crystal; space group; system; theory; remark; log10 of the bromine solubility (atoms per host atom) at 100 °C; log10 of the bromine solubility (atoms per host atom) at 400 °C; log10 of the bromine solubility (atoms per host atom) at 800 °C
W; Pm-3n; interstitial Br, under 1 bar each of HBr and H2, if no compound forms; PBEsol on rescaled r²SCAN geometries; not checked against measurements; -127.1; -73.1; -47.9